PET-OMat-S (machine-learned potential) predicts that MoCo$_2$B$_4$ (Immm) has a ΔH$_f$ of -0.4 eV/atom.
r2SCAN meta-GGA gives Nb$_4$B$_2$SnTe (P$\bar{6}$m2) a V/N of 17 Å³ per atom.